Calculated properties

cubic ordered Cs0.25Li0.75TaSe3 (space group Im-3) by MACE-MPA-0 (machine-learned potential) => average volume per atom 23.7 A^3/atom
orthorhombic ordered In0.25Al0.75P0.25As0.75 (space group Pmm2) by MACE-MPA-0 (machine-learned potential) => average volume per atom 24.0 A^3/atom
trigonal Al3As3B5N5 (space group P3m1) by r²SCAN+rVV10 => average volume per atom 11.2 A^3/atom
CaAuAs (space group P-6m2) by MS-PBEl => density of states within about 0.2 eV of the Fermi energy 0.254 states/eV per atom, average band velocity magnitude at E_F 4.788 10⁵ m/s